Simulation summary

| Formula | Space group | System | Method | Remark | Calculated band-gap energy [eV] |
|---|---|---|---|---|---|
| tetragonal indium gallium aluminum arsenide In2GaAl2As5 | I-4m2 | on the lattice of In2GaAl2P5 | GGA-PBEsol | - | 1.0 |
| InGa2Al2As5 | I-4m2 | - | HSE06 | - | 1.4 |
| tetragonal strontium niobium oxide SrNbO3 | P4/mbm | - | HISS | - | 0.0 |
| tetragonal potassium sodium oxide KNa3O2 | P-4m2 | - | DSH | - | 4.9 |
| trigonal yttrium scandium aluminum nitride Y3Sc2AlN6 | P3m1 | - | HSE06 | - | 1.0 |
| orthorhombic CrCu5 intermetallic | Cmmm | - | HSE06 | not the ground state | 0.0 |
| monoclinic ScSi2 (scandium disilicide) | P2_1/m | - | HISS | - | 0.0 |
| orthorhombic indium orthovanadate | - | +1.5% shear strain between [010] and [001] | PBEsol+DMFT | - | 4.1 |